DFT results

- WHfSi [Pnma]: PBEsol bulk modulus 214 GPa
- TiPtS2Se2 [P-3m1], on the lattice of HfPtS2Se2: HSE06+D3(BJ) calculated band gap 0.23 eV